crystal; space group; system; functional; remark; result
silicon carbide; P6₃mc, #186; Ge on Si's site at the C core of the Frank partial of vacancy type, 4H polytype, b = 1/4[0001], u = ⟨11-20⟩, stacking-fault plane (0001), lowest-energy core model found, linear defect density 1 per 12.3 Å; r2SCAN; not checked against measurements; +1/0 charge-state transition energy at the dislocation core, referenced to the bulk valence band edge 0.87 eV
gallium(III) arsenide; F4̄3m, #216; Au on Ga's site at the perfect screw dislocation, Burgers vector 1/2⟨110⟩, line along ⟨110⟩, core structure: glide set, reconstructed with a double period, one defect per 16.0 Å of line; r2SCAN; not checked against measurements; "0/-1 charge-state transition energy at the dislocation core, referenced to the bulk valence band edge 0.54 eV; Fermi level above the bulk VBM at which the defect in the bulk changes between charge states +1 and 0 0.02 eV; Fermi level above the bulk VBM at which the defect in the bulk changes between charge states 0 and -1 0.27 eV; Fermi level above the bulk VBM at which the defect in the bulk changes between charge states -1 and -2 0.57 eV"